DFT results

Within HSE06, the aluminum interstitial (Alᵢ) in beta-Si₃N₄ (each chemical potential set to the energy per atom of the pure element) (remark: a lower state may be missing; not checked against measurements) is found to have a formation energy with Fermi level at valence band top (charge -4) of 23.97 eV. Within r2SCAN with HSE06 band edges, a phosphorus substitutional on oxygen (P(O)) in low quartz (SiO₂) (growth conditions chosen to minimise the dopant's formation energy, chemical potentials of -0.11 eV (P) and -4.41 eV (O) referenced to the elements) (remark: not converged with the cell's size; an unsure finite-size correction; not checked against measurements) is found to have a formation energy with Fermi level at valence band top (charge +4) of -2.85 eV, a formation energy with Fermi level at valence band top (charge +3) of -2.51 eV and a formation energy with Fermi level at valence band top (charge +2) of -1.55 eV. Within r2SCAN with HSE06 band edges, the sodium interstitial (Naᵢ) in α-Ga₂O₃ (dopant-favourable growth limit, μ_Na − μ_Na(elemental) = -1.4 eV) (remark: a lower state may be missing; not checked against measurements) is found to have a formation energy with Fermi level at valence band top (charge +1) of -0.47 eV and a formation energy with Fermi level in mid gap of 1.85 eV. Within r2SCAN with HSE06 band edges, an arsenic substitutional on nitrogen (As(N)) in Si₂ON₂ (space group Cmc2₁) (growth conditions chosen to minimise the dopant's formation energy, chemical potentials of -0.09 eV (As) and -2.18 eV (N) referenced to the elements) (remark: not converged with the cell's size; not checked against measurements) is found to have a formation energy with Fermi level at valence band top (charge +1) of 1.99 eV, a formation energy with Fermi level at valence band top (charge 0) of 3.01 eV, a formation energy with Fermi level at valence band top (charge -1) of 9.09 eV, a formation energy with Fermi level at valence band top (charge -2) of 14.19 eV and a formation energy with Fermi level in mid gap of 3.01 eV. The magnesium interstitial (Mgᵢ) in zinc-blende Ge₀.₅Si₀.₅ (dopant-favourable growth limit, μ_Mg − μ_Mg(elemental) = -0.53 eV) was studied in r2SCAN with HSE06 band edges (remark: a lower state may be missing; not checked against measurements), where its formation energy with Fermi level at valence band top (charge +2) equals 1.54 eV and its formation energy with Fermi level in mid gap equals 2.64 eV. La on Al's site in alpha-Al2O3 (space group R-3c) (in the growth that favours it most, with chemical potentials relative to the elements of -1.62 eV for La and -0.1 eV for Al) was studied in r2SCAN with HSE06 band edges + a polaron self-interaction correction (remark: not converged with the cell's size; not checked against measurements), where its formation energy with Fermi level at valence band top (charge +1) equals 3.47 eV. Within r2SCAN with HSE06 band edges, Sb on Ga's site in GaAl7N8 (space group Cm) (an ordered alloy, in the growth that favours it most, with chemical potentials relative to the elements of -0.2 eV for Sb and -0.27 eV for Ga) (remark: not checked against measurements) is found to have a formation energy with Fermi level at valence band top (charge +1) of 2.15 eV, a formation energy with Fermi level at valence band top (charge 0) of 5.50 eV, a formation energy with Fermi level at valence band top (charge -1) of 10.22 eV, a formation energy with Fermi level at valence band top (charge -2) of 15.21 eV and a formation energy with Fermi level at valence band top (charge -3) of 20.80 eV. Within r2SCAN with HSE06 band edges, As on Ba's site in rhombohedral BaTiO3 (space group R3m) (in the growth that favours it most, with chemical potentials relative to the elements of 0 eV for As and -4.49 eV for Ba) (remark: not checked against measurements) is found to have a formation energy with Fermi level at valence band top (charge +3) of -2.44 eV, a formation energy with Fermi level at valence band top (charge +2) of -1.98 eV, a formation energy with Fermi level at valence band top (charge +1) of -1.55 eV and a formation energy with Fermi level in mid gap of 0.43 eV.